Simulation summary

compound  system  theory  remark  isotropic value of the ⁶⁷Zn hyperfine A tensor [MHz]  ⁶⁷Zn HFC tensor principal value of least magnitude [MHz]  ⁶⁷Zn hyperfine tensor eigenvalue of second-largest magnitude [MHz]  principal value of A(⁶⁷Zn) with the largest magnitude [MHz]
amorphous InGaZnO4 of low density (4.75 g/cm³)  Zn atom (neighbours O at 1.86, 1.88 and 1.91 Å; nearest metal Ga at 3.06 Å; 4.64 Å from the defect) at an O vacancy holding two H (charge +1; as H2; the missing O was bonded to 1 Ga and 2 Zn; nearest metals Ga at 1.8 Å, Zn at 2.6 Å, Zn at 2.8 Å, In at 3.1 Å and Ga at 3.7 Å)  HSE06 on r²SCAN geometries  not checked against measurements; a learned potential made the glass; the structure isn't a minimum in HSE06; the isotropic part lacks core polarization; this form is never the stable one in HSE06  17.2  16.4  16.9  18.2